We ran r2SCAN on the point defect Co_{i} in rutile (TiO2) (remark: may include the filling of a band) and found that its binding energy of one added Co atom is -1.63 eV.
When FeGa3 (P42/mnm, tetragonal) is calculated with r2SCAN, the elongation of the equilibrium shape is 1, the flatness of the equilibrium shape is 1.03, the mean surface energy of the equilibrium shape is 1.474 J/m², the formation energy of a 5 nm particle is 0.080 eV per atom and the sphericity of the equilibrium shape is 0.94.
We ran r2SCAN on Heusler LuPd2In and found that its volume is 18.5 Å³ per atom.
When eta-Zr4Pd2O is calculated with PBEsol, the shear modulus is 38 GPa and the Young's modulus is 107 GPa.
When BiZn8Ga15Ge8N32 (I-4, tetragonal) is calculated with r2SCANh, the calculated band gap with spin-orbit coupling is 1.49 eV, the density is 6.33 g/cm³ and the energy above competing phases is 68 meV/atom.
We ran r2SCAN on Cs16Hg8I7Br24Cl(22-1) surface (Cm, monoclinic) and found that its surface energy is 0.09 J/m².
We ran r2SCAN on PbMg7Zn56O64 (Cm, monoclinic) and found that its density is 5.51 g/cm³, its energy above competing phases is 21 meV/atom and its cohesive energy is 3.94 eV/atom.
We ran the study of a defect (r2SCAN+rVV10, against HSE06's band edges) on the point defect Ga_{i} in Hg2Cd2ZnSe5 (I-4m2, tetragonal) and found that its defect's formation energy in mid-gap, under the growth that favours it is 1.05 eV and its interstitial's formation energy in mid-gap, from its element is -0.03 eV.
We ran r2SCAN on Hf2ReGa (P4/mmm, tetragonal) and found that its formation energy is -0.52 eV per atom.
When the (211) surface of HfNb2Mo (Fm-3m) is calculated with r2SCAN, the surface energy is 2.35 J/m².
When ScFeGa5(112) surface (P4/mmm, tetragonal) is calculated with r2SCAN, the work function is 4.40 eV.
When MgTi4N5 (I4/m, tetragonal) is calculated with r2SCANh, the density is 5.04 g/cm³ and the energy above competing phases is -2 meV/atom.
When BaMg15Se8S8 (Fmm2, orthorhombic) (no spin) is calculated with r2SCANh, the formation energy is -1.59 eV per atom.
We ran band alignment in G0W0 (on r2SCAN's bands) on Ruddlesden-Popper Ba2ZrO4(001) surface and found that its electron affinity by G0W0 is -0.05 eV.
When Zr3N2(11-20) surface (R-3c, rhombohedral) is calculated with r2SCAN, the surface energy is 2.36 J/m².
We ran r2SCAN+rVV10 on AgCd2AlS4 (I-42m, tetragonal) and found that its volume is 22.9 Å³ per atom.
We ran r2SCAN+rVV10 on La6RuBi2 (P-62m, hexagonal) and found that its volume is 31.8 Å³ per atom.
We ran r2SCAN on Zn16Ti7GeO32(22-1) surface (C2/m, monoclinic) and found that its surface energy is 1.02 J/m².
When InSeS (P21/c, monoclinic) is calculated with r2SCAN+rVV10, the volume is 25.8 Å³ per atom.
When the (001) surface of Y2NiGaSn5 (Amm2) (no spin) is calculated with PBEsol, the surface energy is 0.93 J/m².
We ran r2SCAN on Ce3Te4 (I-43d, cubic) and found that its density is 6.81 g/cm³, its energy above competing phases is -6 meV/atom, its cohesive energy is 4.77 eV/atom and its states at Fermi level is 1.21 per eV per atom.
When LiLa2S3 (Pnma, orthorhombic) is calculated with r2SCAN, the shear modulus is 42 GPa and the Young's modulus is 105 GPa.
We ran r2SCAN on Hf4TaC5 (R-3m) and found that its volume is 12.2 Å³ per atom.
When Sc vacancy in Sc3IrO6 (R-3) is calculated with the study of a defect (r2SCAN, against HSE06's band edges), the defect's formation energy in mid-gap, under the growth that favours it is -0.25 eV and the defect's formation energy in mid-gap on its cheapest site, under the growth that favours it is -0.25 eV.